| Crystal | Space group | Case | Method | Remark | Result |
|---|---|---|---|---|---|
| PtSn<sub>2</sub> | - | thin film exposing the (111) face, around 11 angstroms thick, outermost tin swapped out for indium | PBEsol | - | mean distance to the closest neighbouring atom 2.753 Å; thickness d from the bottommost to the topmost atom 9.308 Å; substituent–host nearest-neighbor distance in the film 2.822 Å |
| In<sub>2</sub>AlAs<sub>2</sub>Sb (100) | Imm2, orthorhombic | film 6.5 angstroms in thickness | PBE | - | mean distance to the closest neighbouring atom 2.617 Å; film thickness (nucleus to nucleus) 5.121 Å; shortest interatomic distance 2.475 Å |
| fcc ruthenium metal (111) | - | film 4.4 angstroms in thickness | PBEsol | - | mean distance to the closest neighbouring atom 2.504 Å; film thickness (nucleus to nucleus) 1.976 Å; shortest interatomic distance 2.504 Å |
| Hf3S5Se | Cm | sheet, 1 layer | PBE+D3(BJ) | - | mean distance to the closest neighbouring atom 2.555 Å; thickness d from the bottommost to the topmost atom 3.114 Å; unit cell dimension a 3.636 Å; b lattice parameter 18.87 Å |
| rutile (titania) | - | (100) slab, film 11.6 angstroms in thickness | PBE | - | mean distance to the closest neighbouring atom 1.885 Å; film thickness (nucleus to nucleus) 11.21 Å; shortest interatomic distance 1.846 Å |
| C54 titanium disilicide (001) | - | film 4.3 angstroms in thickness | PBEsol | - | mean distance to the closest neighbouring atom 2.467 Å; film thickness (nucleus to nucleus) 2.200 Å; shortest interatomic distance 2.439 Å |
| NiP | Pbca | (010) surface, 6.9 Å film | PBEsol | - | mean distance to the closest neighbouring atom 2.192 Å; film thickness (nucleus to nucleus) 5.114 Å; shortest interatomic distance 2.171 Å |
| HfMo | Cmmm | (010) surface, 9.8 Å film | PBE | - | mean distance to the closest neighbouring atom 2.762 Å; film thickness (nucleus to nucleus) 7.684 Å; shortest interatomic distance 2.698 Å |
| Ta2RuCo | P4/mmm | (110) surface, 6.4 Å film | PBEsol | not the ground state | mean distance to the closest neighbouring atom 2.594 Å; film thickness (nucleus to nucleus) 4.332 Å; shortest interatomic distance 2.450 Å |
| α-iron (001) | - | film 9.9 angstroms in thickness | PBE | - | mean distance to the closest neighbouring atom 2.441 Å; film thickness (nucleus to nucleus) 8.516 Å; shortest interatomic distance 2.432 Å |
| ordered CuHg<sub>0.5</sub>Zn<sub>0.5</sub> (110) | Pmmm, orthorhombic | film 4.3 angstroms in thickness | PBEsol | - | mean distance to the closest neighbouring atom 2.583 Å; film thickness (nucleus to nucleus) 2.491 Å; shortest interatomic distance 2.517 Å |
| MgZn4O5 | I4/mmm | (110) surface, 6.4 Å film | r2SCAN | - | mean distance to the closest neighbouring atom 2.109 Å; film thickness (nucleus to nucleus) 4.306 Å; shortest interatomic distance 2.078 Å |
| PbZnO<sub>2</sub> | P4mm, tetragonal | 2D sheet, layer count 3 | r²SCAN+rVV10 | - | mean distance to the closest neighbouring atom 2.080 Å; thickness d from the bottommost to the topmost atom 10.38 Å; average interlayer spacing 4.377 Å |
| calcium fluoride (CaF<sub>2</sub>) | - | thin film exposing the (010) face, around 7 angstroms thick, outermost fluorine swapped out for bromine | PBEsol | - | mean distance to the closest neighbouring atom 2.318 Å; thickness d from the bottommost to the topmost atom 7.969 Å; substituent–host nearest-neighbor distance in the film 2.821 Å |
| δ-tungsten mononitride (11-20) | - | film 8.5 angstroms in thickness | PBEsol | - | mean distance to the closest neighbouring atom 2.119 Å; film thickness (nucleus to nucleus) 6.973 Å; shortest interatomic distance 2.081 Å |
| Pt3Au2Ag | Amm2 | (010) surface, 6.9 Å film | PBEsol | - | mean distance to the closest neighbouring atom 2.653 Å; film thickness (nucleus to nucleus) 5.711 Å; shortest interatomic distance 2.548 Å |
| hexagonal zinc(II) selenide (10-10) | - | film 6.9 angstroms in thickness | PBEsol | - | mean distance to the closest neighbouring atom 2.372 Å; film thickness (nucleus to nucleus) 5.035 Å; shortest interatomic distance 2.331 Å |
| ThPb | - | thin film exposing the (11-20) face, around 9 angstroms thick, outermost lead swapped out for germanium | PBEsol | - | mean distance to the closest neighbouring atom 3.148 Å; thickness d from the bottommost to the topmost atom 6.465 Å; substituent–host nearest-neighbor distance in the film 2.999 Å |
| BiPd | P63/mmc | (11-20) surface, 6.4 Å film | PBEsol | - | mean distance to the closest neighbouring atom 2.756 Å; film thickness (nucleus to nucleus) 4.231 Å; shortest interatomic distance 2.718 Å |
| ZrTiSi2 | P21/m | (010) surface, 5.5 Å film | PBEsol | - | mean distance to the closest neighbouring atom 2.486 Å; film thickness (nucleus to nucleus) 3.891 Å; shortest interatomic distance 2.369 Å |
| orthorhombic germanium monosulfide | - | 2D sheet, layer count 2 | rev-vdW-DF2 | - | mean distance to the closest neighbouring atom 2.437 Å; thickness d from the bottommost to the topmost atom 7.874 Å; average interlayer spacing 5.255 Å |
| In2GaAlSb4 | P3m1 | (11-20) surface, 6.7 Å film | PBEsol | - | mean distance to the closest neighbouring atom 2.706 Å; film thickness (nucleus to nucleus) 5.170 Å; shortest interatomic distance 2.619 Å |
| InGaPAs (010) | Cm, monoclinic | film 10.3 angstroms in thickness | PBE | - | mean distance to the closest neighbouring atom 2.456 Å; film thickness (nucleus to nucleus) 9.033 Å; shortest interatomic distance 2.342 Å |
| ordered In<sub>0.8</sub>Ga<sub>0.2</sub>P (100) | Imm2, orthorhombic | film 6.1 angstroms in thickness | PBEsol | - | mean distance to the closest neighbouring atom 2.458 Å; film thickness (nucleus to nucleus) 4.640 Å; shortest interatomic distance 2.317 Å |
| B19 WIr (100) | - | film 6.7 angstroms in thickness | r2SCAN | - | mean distance to the closest neighbouring atom 2.662 Å; film thickness (nucleus to nucleus) 4.349 Å; shortest interatomic distance 2.652 Å |
| zirconium mononitride (ZrN) | P6<sub>3</sub>/mmc, hexagonal | (10-10) slab, film 5.5 angstroms in thickness | PBEsol | - | mean distance to the closest neighbouring atom 2.189 Å; film thickness (nucleus to nucleus) 3.936 Å; shortest interatomic distance 2.166 Å |
| titanium(IV) sulfide (TiS<sub>2</sub>) | P-3m1, trigonal | 2D sheet, layer count 3 | PBE+D3(BJ) | - | mean distance to the closest neighbouring atom 2.412 Å; thickness d from the bottommost to the topmost atom 14.02 Å; average interlayer spacing 5.575 Å |
| LiAuSn | - | (10-10) film, about 8 Å thick, with Mg for the outermost Sn | PBE | - | mean distance to the closest neighbouring atom 2.793 Å; thickness d from the bottommost to the topmost atom 7.028 Å; substituent–host nearest-neighbor distance in the film 2.681 Å |
| rocksalt hafnium mononitride (001) | Fm-3m, cubic | film 4.5 angstroms in thickness | PBE | - | mean distance to the closest neighbouring atom 2.250 Å; film thickness (nucleus to nucleus) 2.378 Å; shortest interatomic distance 2.250 Å |
| B2 RuTi (110) | Pm-3m, cubic | film 10.9 angstroms in thickness | PBE | - | mean distance to the closest neighbouring atom 2.613 Å; film thickness (nucleus to nucleus) 8.727 Å; shortest interatomic distance 2.533 Å |
| lithium iron(III) oxide (LiFeO<sub>2</sub>) | I4<sub>1</sub>/amd, tetragonal | (001) slab, film 8.1 angstroms in thickness | PBEsol | - | mean distance to the closest neighbouring atom 1.982 Å; film thickness (nucleus to nucleus) 6.393 Å; shortest interatomic distance 1.968 Å |
| Y<sub>2</sub>Sc<sub>3</sub>N<sub>5</sub> (010) | Immm, orthorhombic | film 9.3 angstroms in thickness | PBEsol | - | mean distance to the closest neighbouring atom 2.219 Å; film thickness (nucleus to nucleus) 7.132 Å; shortest interatomic distance 2.145 Å |